Simulation summary

Crystal & Symmetry & Case & Method & Result \\
\hline
BiO2 & P42/mnm & - & DFT (PBEsol) & density of states within about 0.2 eV of the Fermi level 0.380 states/eV per atom \\
AuCoSn$_{2}$ & Pmma & - & AM05 & density of states within about 0.2 eV of the Fermi level 0.501 states/eV per atom \\
PdPt5 & P-6m2 & - & revPBE & density of states within about 0.2 eV of the Fermi level 1.926 states/eV per atom \\
TiOHCl & Pmm2 & +0.8% biaxial strain in the (001) plane & DFT-LDA & density of states within about 0.2 eV of the Fermi level 0.605 states/eV per atom; mean Fermi velocity 1.762 10⁵ m/s; spin polarisation near the Fermi level -18.78 %; largest spin moment on one atom 0.164 μB \\
AgGaSeTe & - & 2D form & rSCAN & density of states within about 0.2 eV of the Fermi level 0.918 states/eV per atom \\
A15 V$_{3}$Sn & - & (001)-plane biaxial strain: +1% & BLYP & density of states within about 0.2 eV of the Fermi level 1.475 states/eV per atom \\
Al (aluminum) & Fm$\bar{3}$m & - & r2SCAN meta-GGA & density of states within about 0.2 eV of the Fermi level 0.358 states/eV per atom \\
Ga4N3P & P3m1 & -1.5% biaxial strain in the (10-10) plane & DFT (PBE) & density of states within about 0.2 eV of the Fermi level 0.053 states/eV per atom; energy relative to the unstrained cell 5.573 meV/atom; mean in-plane stress, positive in tension -4.222 GPa \\
PdPb$_{2}$ & I4/mcm & - & DFT (PBE) & density of states within about 0.2 eV of the Fermi level 0.486 states/eV per atom \\
Ag$_{2}$SeP & R$\bar{3}$m & - & PBE+D3 & density of states within about 0.2 eV of the Fermi level 0.496 states/eV per atom; mean Fermi velocity 7.221 10⁵ m/s \\
LaCoO2Se & Pmm2 & - & r2SCAN meta-GGA & density of states within about 0.2 eV of the Fermi level 0.447 states/eV per atom \\
HfSnS$_{2}$Se$_{2}$ & - & 2D form, ε$_{biax}$ = -1.6% in plane & vdW-DF-C09 & density of states within about 0.2 eV of the Fermi level 0.182 states/eV per atom; energy relative to the unstrained cell 5.498 meV/atom; mean in-plane stress, positive in tension -1.428 N/m \\
Pb3SiSe & P3m1 & - & r2SCAN meta-GGA & density of states within about 0.2 eV of the Fermi level 0.342 states/eV per atom \\
LuRu$_{2}$Si$_{2}$ & I4/mmm & - & DFT (PBEsol) & density of states within about 0.2 eV of the Fermi level 0.509 states/eV per atom; Drude plasma energy (mean over directions) 4.721 eV; Drude plasma energy (in the basal plane) 4.307 eV; Drude plasma energy (along c) 5.456 eV; resistivity times mean free path, ρλ (mean over directions) 12.54 10⁻¹⁶ Ω m²; resistivity times mean free path, ρλ (in the basal plane) 14.93 10⁻¹⁶ Ω m² \\
V2W2CN3 & Pmm2 & +2% biaxial strain in the (001) plane & DFT (PBEsol) & density of states within about 0.2 eV of the Fermi level 0.307 states/eV per atom; energy relative to the unstrained cell 18.48 meV/atom; mean in-plane stress, positive in tension 15.76 GPa \\
LaZn2SnAs & P4/nmm & - & DFT (PBE) & density of states within about 0.2 eV of the Fermi level 0.352 states/eV per atom \\